Calculated properties

Q: What does optB88-vdW//rev-vdW-DF2 give for the decomposition of chemisorbed or physisorbed CH$_{3}$CH(CH$_{3}$)NCHCNCH(CH$_{3}$)CH$_{3}$ to surface-bound CH$_{3}$CH(CH$_{3}$)NCCHNC(CH$_{3}$)CH$_{3}$ and H on Co/Si-terminated CoSi(100) (remark: not checked against measurements)?
A: The ΔE$_{rxn}$ (species adsorbed separately) is 0.55 eV.

Q: What does HSE06-D3(BJ)//r²SCAN+rVV10 give for the reaction O-[C4H12NSi]* + Hf(NMe2)4 → O-Hf(NMe2)3* + [C4H12NSi]NMe2 (Hf(NMe2)4 = tetrakis(dimethylamido)hafnium) at a full inhibitor layer of bis(dimethylamino)dimethylsilane (bound by SiMe2(NMe2)2 + H* → SiC4H12N* + C2H7N; 2.1 per nm²) on amorphous SiO$_{2}$ with 4.1 OH per 100 Å² of surface (simulation cell cross-section 1.45 nm²) (remark: not checked against measurements; one patch of a glass that a learned potential made; the slab has a lower form)?
A: The TS energy relative to separated reactants is 1.43 eV, the reaction barrier from the adsorbed state is 2.19 eV, the ΔE$_{r}$ for forming the adsorbed products from the non-interacting reactants is 0.08 eV and the ΔE$_{rxn}$ (separated reactants → separated products) is -0.36 eV.

Q: What does r²SCAN with semicore states give for an O atom (bonded to 1 Ga and 3 Zn at 1.81 to 2.17 Å) in amorphous InGaZnO4 (defect-free, quenched sample 4) (remark: such values missed their lab check; a learned potential made the glass)?
A: The C_Q (e²qQ/h) of ¹⁷O is 2.28 MHz.

Q: What does transition-state theory on RPBE with r²SCAN+rVV10's prefactor give for a single Si atom adsorbed on W(110) (remark: the same calculation in r2SCAN+rVV10 missed its lab check on barriers)?
A: The surface-diffusion hop rate per path, lowest-barrier direction, 25 °C is 0.93 s⁻¹, the surface-diffusion hop rate per path, lowest-barrier direction, 100 °C is 340 s⁻¹, the surface-diffusion hop rate per path, lowest-barrier direction, 250 °C is 280000 s⁻¹ and the surface-diffusion hop rate per path, lowest-barrier direction, 400 °C is 1.2e+07 s⁻¹.

Task: estimate the ωB97X-D3(BJ) result for gaseous AlF3(OMe2)⁻ (doublet, in loosely held pieces, anion of: (dimethyl ether)trifluoroaluminium) (remark: the ion is at best metastable).
Answer: net Hirshfeld charge on the Al atom 0.18 e, Hirshfeld net atomic charge on each fluorine -0.37 e, spin population (Hirshfeld) of the aluminum atom 0.85 and Hirshfeld spin population ρ$_{spin}$ of each F 0.05

Task: estimate the HSE06 on r²SCAN+rVV10 geometries result for Sb-doped Pbcn HfO$_{2}$ (18.8 cat.% Sb) with compensating O vacancies on 4.69% of O sites (fully relaxed, single Hf$_{26}$Sb$_{6}$O$_{61}$ SQS) (remark: not checked against measurements).
Answer: energy relative to the polar orthorhombic Pca2_1 phase 2.4 meV per formula unit

Task: estimate the r2SCAN result for the (110) 180° domain wall in tetragonal PbTiO$_{3}$ (remark: not checked against measurements).
Answer: domain wall energy 262.4 mJ/m², Peierls energy barrier for one-step translation of the whole domain wall 350.3 mJ/m² and polarization change across the domain wall 233.1 μC cm⁻²

Task: estimate the HSE06 on r²SCAN+rVV10 geometries result for α-PbO2-type TiO2 with 4 Al for Ti and 2 O vacancies in 16 formula units (lowest arrangement found, stress-free) (remark: the same calculation in r2SCAN+rVV10 missed its lab check; these methods wrongly put other TiO2 phases below rutile; the α-PbO2-type cell's phonons weren't tested).
Answer: relative energy (rutile = 0) 41.2 meV per formula unit

Task: estimate the PBEsol result for Lu$_{2}$Pt (Pnma, no. 62) (after r2SCAN structural relaxation, unit cell with b < a < c).
Answer: areal ballistic conductance for transport normal to the (111) plane 0.381 ×10¹⁵ S/m²

Task: estimate the HSE06-D3(BJ)//r²SCAN+rVV10 result for the etch step *TiF2 + *O + HF(g) + HF(g) → *TiF2-F + *O-H + HF(g) (HF splitting its H-F bond over TiF2 and O, with a second HF as the proton's relay) on fluorinated anatase TiO2(101), with 5.2 terminal F and 5.2 bridging F per nm² (supercell cross-section 1.16 nm²) (remark: not checked against measurements).
Answer: energy of co-adsorption of both molecules prior to reaction (exothermic negative) -0.58 eV, ΔE (separated reactants → separated products) 0.70 eV, reaction energy ΔE$_{r}$ (free reactants to adsorbed products, desorption excluded) 0.42 eV and E$_{des}$ of the gaseous product 0.28 eV

Task: estimate the CCSD(T)//ωB97X-D3(BJ) result for gaseous CH3CF2 (name: 1,1-difluoroethyl radical).
Answer: adiabatic IE 7.76 eV and AEA 0.73 eV

Q: What does ωB97X-D3(BJ) give for gaseous As(vinyl)3⁺ (doublet, cation of: trivinylarsine)?
A: The shortest center-to-ligand As-C distance is 1.877 Å, the longest center-to-ligand As–C distance is 1.889 Å, the C-As-C bond angle (min.) is 112 deg and the maximum C–As–C valence angle is 114 deg.